Calculated properties

When AlAuMn (space group P4/mmm) is calculated with r²SCAN, the electric field gradient Vzz at Au is -3.84 ×10²¹ V/m², the EFG asymmetry (Au) is 0.00, the size of the Au NMR quadrupolar coupling CQ is 50.7 MHz and the highest nuclear quadrupole resonance frequency of gold is 25.4 MHz.

When amorphous W54P22Ti18Ta6 is calculated with r²SCAN (remark: a learned potential made the glass), the Young's modulus of elasticity is 186.356 GPa.

We ran r2SCAN+rVV10 with HSE06 band edges on a cubic MgSc2S4 (110)/cubic PbSe (110) heterostructure (remark: this method missed its lab check) and found that its ΔEc (MgSc2S4 relative to PbSe) is 0.63 eV.

When GeO2 (space group I-4m2) (600 K) is calculated with r²SCAN, the median vg of heat-carrying phonons along the κ_max direction is 2.5 km/s.